crystal & system & theory & remark & E$_t$ − E$_v$ (+1/-1), GaAs [eV] \\
\hline
interstitial H near the interface of HfO2 on GaAs(110) & 1.7 Å into the amorphous HfO2 from interface 2, the lower (110) face of GaAs against HfO2, bonded to 1 O at charge +1, bonded to 1 Ga + 1 Hf at charge -1 & HISS & one site in one model; its depth differs with its charge; the same calculation in HSE06 missed its lab check & 1.09 \\